wurtzite AlN (space group P63mc), O on N's site next to Ti on Al's site, charge -1, spin 3/2, about C1 symmetry, nucleus: Al with 4 N at 1.81 to 1.90 Å, 3.2 Å from the atom with the most spin | PBEsol on HSE06 geometries (remark: the isotropic part lacks core polarization) | isotropic ²⁷Al hyperfine coupling a 14.4 MHz | axial ²⁷Al hyperfine coupling b (A∥ = a + 2b) 0.75 MHz
α-Al2O3 (space group R-3c), interstitial Ag, charge 0, spin 1/2, about C3 symmetry, nucleus: Al with 3 O at 1.78 Å and 1 Ag at 2.17 Å, with the most spin | HSE06 hybrid DFT (remark: this charge is never the stable one; the isotropic part lacks core polarization) | isotropic ²⁷Al hyperfine coupling a 1285 MHz | axial ²⁷Al hyperfine coupling b (A∥ = a + 2b) 35.5 MHz